{"compound": "Bi4TeSe4S", "space_group": "R-3m, rhombohedral", "method": "HSE06", "calculated least direct gap [eV]": 0.76}
{"compound": "Co8Ir15Zn9", "space_group": "P3m1, trigonal", "method": "r2SCAN", "formation energy [eV/atom]": -0.09}
{"compound": "Bi4Sc3InO16", "space_group": "P2, monoclinic", "system": "(110) facet", "method": "r2SCAN", "remark": "may be polar", "surface energy [J/m2]": 1.12}
{"compound": "Ca8Ga12O25(O2)", "space_group": "Cmm2, orthorhombic", "system": "(111) facet", "method": "r2SCAN", "remark": "may be polar", "surface energy [J/m2]": 1.29}
{"compound": "Ac3BC2N", "space_group": "P2/m, monoclinic", "method": "r2SCAN", "magnetic moment [μB/atom]": 0.00}
{"compound": "Pt6Si", "space_group": "P4/mmm, tetragonal", "method": "r2SCAN+rVV10", "magnetic moment [μB/atom]": 0.00}
{"compound": "CuZn2AlTe4", "space_group": "I-42m, tetragonal", "method": "r2SCAN+rVV10", "volume [Å³/atom]": 27.7}
{"compound": "BaSb2Te4", "space_group": "R-3m", "system": "(0001) surface", "method": "r2SCAN+rVV10", "surface energy [J/m2]": 0.16}
{"compound": "Zr5Ag2H8", "space_group": "I4/mmm", "method": "PBEsol", "volume [Å³/atom]": 10.8}
{"compound": "CuHg2GaS4", "space_group": "I-4, tetragonal", "method": "the study of doping limits (r2SCAN, against HSE06's band edges)", "n-type doping limit below the conduction-band bottom [eV]": -0.09, "p-type doping limit above the valence-band top [eV]": 0.25, "higher doping limit [eV]": 0.25}
{"compound": "Sc2PbB3", "space_group": "P-3m1", "method": "r2SCAN+rVV10", "volume [Å³/atom]": 13.9}
{"compound": "TiRh3Ga2", "space_group": "P-3m1, trigonal", "method": "r2SCAN", "magnetic moment [μB/atom]": 0.00}
{"compound": "Sr2IrO3", "space_group": "Immm, orthorhombic", "method": "r2SCAN", "volume [Å³/atom]": 15.1}
{"compound": "Cs3CuWSeS4", "space_group": "P21/m", "method": "r2SCAN+rVV10", "bulk modulus [GPa]": 14}
{"compound": "LiLu3Cu2S6", "space_group": "P31m, trigonal", "method": "HSE06 with spin-orbit coupling", "calculated band gap [eV]": 2.69}
{"compound": "PbS (lead sulfide)", "space_group": "Pnma, orthorhombic", "method": "G0W0 with spin-orbit coupling", "calculated band gap [eV]": 1.41, "experiment": "PbS (phase not stated): band gap 0.41 eV (direct, bulk)"}
{"compound": "Ta6V8Ge3C10As3", "space_group": "Pm, monoclinic", "method": "r2SCAN", "density [g/cm³]": 9.41, "energy above competing phases [meV/atom]": 64}
{"compound": "YHfIr2", "space_group": "Fm-3m, cubic", "method": "r2SCAN", "volume [Å³/atom]": 18.6}
{"compound": "Na4TiO4 (sodium orthotitanate)", "space_group": "Cmcm, orthorhombic", "system": "interstitial H atom (H_i)", "method": "the study of a defect (r2SCAN, against HSE06's band edges, with one trapped carrier's self-interaction removed)", "defect's formation energy in mid-gap, under the growth that favours it [eV]": 0.62}
{"compound": "SbSe2", "space_group": "Cmc21", "method": "G0W0@r2SCAN (with r2SCAN's spin-orbit coupling added)", "calculated least direct gap by G0W0 with spin-orbit coupling [eV]": 1.28, "calculated excess of the least direct gap over the band gap by G0W0 with spin-orbit coupling [eV]": 0.09}
{"compound": "CsCuUTeS2", "space_group": "Cmcm, orthorhombic", "method": "r2SCAN+rVV10", "mean surface energy of the equilibrium shape [J/m²]": 0.42, "share of the equilibrium shape on its main form of face [%]": 34, "flatness of the equilibrium shape": 1.69, "elongation of the equilibrium shape": 1.02, "sphericity of the equilibrium shape": 0.88, "formation energy of a 5 nm particle [eV per atom]": -1.187}
{"compound": "Mg2Zn9GaSe12", "space_group": "Pm, monoclinic", "method": "r2SCANh", "density [g/cm³]": 4.86, "energy above competing phases [meV/atom]": 60}
{"compound": "Sr8O7(O2)", "space_group": "Pmma", "method": "r2SCAN", "shear modulus [GPa]": 54, "Young's modulus [GPa]": 131}
{"compound": "Y2Ge2O7 (yttrium pyrogermanate)", "space_group": "C2/m, monoclinic", "system": "(110) facet", "method": "r2SCAN", "ionization potential [eV]": 6.80}
{"compound": "MgMo2O7", "space_group": "Pa-3", "method": "HSE06", "calculated least direct gap [eV]": 5.13, "calculated band gap with spin-orbit coupling [eV]": 5.11}
{"compound": "1T-VS2", "space_group": "P-3m1", "method": "r2SCAN+rVV10", "volume [Å³/atom]": 17.6}
{"compound": "Sr3(CN2)2Te", "space_group": "Pnnm, orthorhombic", "method": "HSE06", "magnetic moment [μB/atom]": 0.00}
{"compound": "Bi4ZnO9", "space_group": "P2/c, monoclinic", "method": "r2SCAN", "volume [Å³/atom]": 14.4}
{"compound": "LiBa2ScSi2", "space_group": "Ibam", "method": "r2SCAN+rVV10", "density [g/cm³]": 3.73, "cohesive energy [eV/atom]": 3.88, "states at Fermi level [per eV per atom]": 0.03}
{"compound": "NaLiBa2B12Se2", "space_group": "C2/m", "method": "r2SCAN", "volume [Å³/atom]": 15.0}
{"compound": "LiSc2Ti2N5", "space_group": "P-1, triclinic", "method": "HSE06", "volume [Å³/atom]": 10.2}
{"compound": "Se8S", "space_group": "C2", "method": "r2SCAN+rVV10", "density [g/cm³]": 4.59, "energy above competing phases [meV/atom]": 12, "cohesive energy [eV/atom]": 2.72}